Calculated properties

compound & case & functional & remark & Al segregation energy ΔE$_{seg}$ (mid-film reference, negative when energetically preferred) [eV per Al] \\
\hline
freestanding (100)-oriented HfO$_2$ thin film 6 cation layers thick, cut from the ferroelectric orthorhombic Pca2_1 phase & polar axis c, 1×2 cell, bare, doped with 1 Al for Hf and 1 interstitial H per 51 Å² cell, dopants in the outermost cation layer & LDA on r2SCAN+rVV10 geometries & the same calculation in r2SCAN+rVV10 missed its lab check; the doped film is only metastable; the doped film is only metastable with the dopants in the middle & -1.630 \\